Simulation summary

Within r²SCAN, harmonic, NaLa2AuO6 (space group P21/c) (element: Au) is found to have a square root of the one-axis MSD of gold atoms at 298 K calculated with the r²SCAN functional of 0.059 angstrom. Within r²SCAN, harmonic, LaAu2Si2 (space group I4/mmm) (element: Au) is found to have a square root of the one-axis MSD of gold atoms at 298 K calculated with the r²SCAN functional of 0.101 angstrom.